Computed values

- GaZn3Ag4Ca2 (space group P-4m2, No. 115): r2SCAN V/N 20.3 Å3/atom